r²SCAN run on Ti2WCu4Al [P21/m], (001) surface, 11.3 Å film finished: average nearest-neighbor distance ⟨dNN⟩ = 2.561 angstrom, z_max − z_min of the slab's atomic positions = 9.623 angstrom, minimum nearest-neighbour distance = 2.521 angstrom
GGA-PBEsol run on Ga2SSeTe [Cm] finished: conduction-band effective mass = 0.15 m0
GGA-PBEsol run on Pd8CdGa3 [#1] finished: density of states within about 0.4 eV of the Fermi energy = 0.319 states/eV per atom, ΔH_mix relative to Pd2Cd (C2/m) and Pd2Ga (C2/m) = 0.780 meV per atom
r²SCAN run on Sr3Cr2O8(100) surface [#5], 8.6 Å film (remark: doubtful: the gap is so narrow that the bands may be crossed or inverted) finished: theoretical energy band gap = 0.08 eV
DFT-LDA run on SnSe3(100) surface [#11], 16.8 Å film finished: EA = 4.70 eV
HSE run on Y5ZrSb6(010) surface [#12], 19.3 Å film finished: theoretical energy band gap = 0.00 eV
GGA-PBEsol run on Hf2IrSi2 [#127] finished: heat of formation = -1.04 eV per atom
GAM run on L21 HfCu2Al, neutral copper monovacancy, 32-atom cell finished: density of states within about 0.4 eV of the Fermi energy = 0.298 states/eV per atom
HISS run on Mg5LaY2 [#139], neutral yttrium monovacancy, 40-atom cell (remark: doubtful: the average over energy may be far from the value at the Fermi level itself, and can even change the other way) finished: density of states within about 0.4 eV of the Fermi energy = 0.544 states/eV per atom
r²SCAN run on Y3FeAg, slab cut parallel to the (010) plane, about 8 Å thick (on the ordered crystal's own axes), with Au for the outermost Ag finished: magnetic moment = 0.21 Bohr magnetons per atom
r²SCAN run on Ni8B3C [#89] finished: density of states within about 0.4 eV of the Fermi energy = 0.596 states/eV per atom
mBEEF run on MgZrPd2(110) surface [#123], 6.8 Å film finished: density of states within about 0.2 eV of the Fermi energy = 0.486 states/eV per atom